| formula | symmetry | case | functional | electron affinity [eV] |
|---|---|---|---|---|
| MnSe2O5 | C2/c | (001) surface, 12.7 Å film | DFT (r2SCAN) | 3.0 |